crystal & symmetry & system & method & remark & result \\
\hline
TaNi2TeSe & Pnma & r2SCAN-relaxed structure, b < a < c & PBEsol & without dispersion, so weakly bound layers or chains may lie too far apart & areal ballistic conductance for transport normal to the (001) plane 0.0648 ×10¹⁵ S/m²; areal ballistic conductance for transport normal to the (100) plane 0.464 ×10¹⁵ S/m²; areal ballistic conductance for transport normal to the (010) plane 0.412 ×10¹⁵ S/m²; areal ballistic conductance for transport normal to the (110) plane 0.416 ×10¹⁵ S/m²; areal ballistic conductance for transport normal to the (101) plane 0.435 ×10¹⁵ S/m²; areal ballistic conductance for transport normal to the (011) plane 0.404 ×10¹⁵ S/m² \\
C49 ZrSi2 & - & r2SCAN cell and atomic positions, with b > a > c & PBEsol & - & areal ballistic conductance for transport normal to the (001) plane 0.379 ×10¹⁵ S/m²; areal ballistic conductance for transport normal to the (100) plane 0.340 ×10¹⁵ S/m²; areal ballistic conductance for transport normal to the (010) plane 0.221 ×10¹⁵ S/m²; areal ballistic conductance for transport normal to the (110) plane 0.336 ×10¹⁵ S/m²; areal ballistic conductance for transport normal to the (101) plane 0.351 ×10¹⁵ S/m²; areal ballistic conductance for transport normal to the (011) plane 0.374 ×10¹⁵ S/m² \\
Nb5Se4 & I4/m & structure optimized with r2SCAN & r2SCAN & - & areal ballistic conductance for transport normal to the (001) plane 0.448 ×10¹⁵ S/m²; areal ballistic conductance for transport normal to the (100) plane 0.319 ×10¹⁵ S/m²; areal ballistic conductance for transport normal to the (110) plane 0.310 ×10¹⁵ S/m²; areal ballistic conductance for transport normal to the (101) plane 0.440 ×10¹⁵ S/m²; areal ballistic conductance for transport normal to the (111) plane 0.428 ×10¹⁵ S/m² \\
La2Ru3Ge5 & Ibam & r2SCAN cell and atomic positions, with b > a > c & LAK & - & areal ballistic conductance for transport normal to the (111) plane 0.110 ×10¹⁵ S/m² \\
NbNiP2 & Pnma & r2SCAN-relaxed structure, b < a < c & HSE06 & - & areal ballistic conductance for transport normal to the (111) plane 0.285 ×10¹⁵ S/m² \\
CaIn & I4/mmm & structure optimized with r2SCAN & HSE06 & - & areal ballistic conductance for transport normal to the (001) plane 0.499 ×10¹⁵ S/m²; areal ballistic conductance for transport normal to the (100) plane 0.232 ×10¹⁵ S/m²; areal ballistic conductance for transport normal to the (110) plane 0.247 ×10¹⁵ S/m²; areal ballistic conductance for transport normal to the (101) plane 0.419 ×10¹⁵ S/m²; areal ballistic conductance for transport normal to the (111) plane 0.383 ×10¹⁵ S/m² \\
ZrAu4 & Pnma & r2SCAN-relaxed structure, b < a < c & r²SCAN+SOC & - & areal ballistic conductance for transport normal to the (111) plane 0.373 ×10¹⁵ S/m² \\
Mg5Ga2 & Ibam & r2SCAN cell and atomic positions, with b > a > c & PBEsol & - & areal ballistic conductance for transport normal to the (001) plane 0.502 ×10¹⁵ S/m²; areal ballistic conductance for transport normal to the (100) plane 0.492 ×10¹⁵ S/m²; areal ballistic conductance for transport normal to the (010) plane 0.527 ×10¹⁵ S/m²; areal ballistic conductance for transport normal to the (110) plane 0.512 ×10¹⁵ S/m²; areal ballistic conductance for transport normal to the (101) plane 0.511 ×10¹⁵ S/m²; areal ballistic conductance for transport normal to the (011) plane 0.504 ×10¹⁵ S/m² \\